DFT results

According to HSE, Sr₂RuPbC₂₄H₂₄Cl₈ (P-1) has a calculated band-gap energy (incl. SOC) of 1.51 eV.

According to r²SCAN's bands fitted to HSE06's (with spin-orbit coupling), gallium antimonate (I4₁md) (temperature: 300, bands: hse06, carriers: electrons, doping: 19) has an energy gap E_g of the band structure used, at the HSE06+SOC level of 2.84 eV.

At the r²SCAN level, the (011) facet of Cs₂NO₃I (Pnma) shows an ionization potential (IP) of 5.72 eV.

According to r²SCAN+rVV10, Zn₄InO₈N (P2₁) has a bulk elastic modulus of 50 GPa.

At the Boltzmann equation in r²SCAN+rVV10, with Be's mass set to 69.7 level, Be₃SiAs₂Te₂ (P-4m2) (temperature: 300, mass of: Be, mass: 69.7) shows a relative coherence contribution to the lattice thermal conductivity at room temperature (BTE, r2SCAN, one element's mass changed) of 0.21 %, a Γ_4ph/Γ_total of heat-carrying phonons at room temperature (r2SCAN, BTE, mass of one element changed) of 7.4 %, a mean free path above which phonons carry half of the heat at room temperature (Boltzmann transport equation, r²SCAN, altered mass for one element) of 125.5 nm, a κ_L along a at room temperature (BTE, r2SCAN, one element's mass modified) of 31.50 W/(m K), a κ_L along b at room temperature (r2SCAN, phonon BTE, modified mass for one element) of 31.50 W/(m K) and a phonon thermal conductivity in the c direction at room temperature from the BTE with r2SCAN force constants and one element assigned a different mass of 19.61 W/(m K).

According to r²SCAN, with independent particles, IrThSb₃ (Pbcm) (gap: HSE06) has a film thickness required to reach an optical density of 3 at 193 nm of 43 nm, an optical constant n of the film at a wavelength of 193 nm of 1.57 and an imaginary part of the film's refractive index at 193 nm of 2.49.

According to r²SCAN+D4, Ge4Se3S (P-1) has a net magnetic moment μ of 0.00 μB per atom.

At the r²SCAN+U level, copper(II) titanate (Cc) shows a bulk elastic modulus of 162 GPa.

At the r²SCAN level, SiB4P3 (P-43m) shows a ρ of 2.86 g/cm3, an energy relative to the most stable decomposition products of 158 meV per atom, a cohesive energy of the solid of 5.19 eV atom⁻¹ and an electronic DOS g(E_F) of 0.27 per eV per atom.

At the GGA-PBEsol level, Re₄CaB₄ (P4₂/n) shows a bulk elastic modulus of 259 GPa.

According to Boltzmann equation in r²SCAN, VLiK₂O₄ (P2₁/c) (temperature: 300) has a lattice thermal conductivity (κ_xx + κ_yy + κ_zz)/3 at room temperature (r2SCAN, BTE) of 0.79 W/(m K), a 300 K lattice thermal conductivity (LTC) in the lowest-κ direction from r2SCAN Boltzmann transport calculations of 0.61 W/(m K), a κ_L anisotropy (max/min) at room temperature from the r²SCAN phonon BTE of 1.42, an average relative linewidth ⟨Γ/ω⟩ at room temperature from the r2SCAN phonon Boltzmann equation of 7.60 % and a relative coherence contribution to the lattice thermal conductivity at room temperature (BTE, r2SCAN) of 53.00 %.

At the r²SCAN level, ZnCuLuAs₂ (P3m1) shows a mean atomic volume of 18.9 Å3/atom.